DFT results

crystal & symmetry & case & method & shortest H-Al interatomic distance [Å] \\
\hline
Al3Sc & Pm-3m & H interstitial, competing low-energy geometry, H–Al coordination number 6, d(H–nearest ideal Al site) = 2.04 Å & r2SCAN & 2.01 \\